GeInLa (P-6m2, hexagonal)
functional: PBEsol+SOC
density of states within about 0.2 eV of the Fermi level: 0.289 states/eV per atom
mean Fermi velocity: 4.754 10⁵ m/s

PbSiCSn (P3m1), at 1.5 GPa
functional: rev-vdW-DF2
density of states within about 0.4 eV of the Fermi level: 0.341 states/eV per atom

B6Co4O13 (I-43m, cubic)
functional: PBE+U
formation energy: -2.36 eV/atom

Mo3Se4Te4W (P-6m2, hexagonal), +1% biaxial strain in the (0001) plane
functional: rev-vdW-DF2
strain normal to the (0001) plane: -0.493 %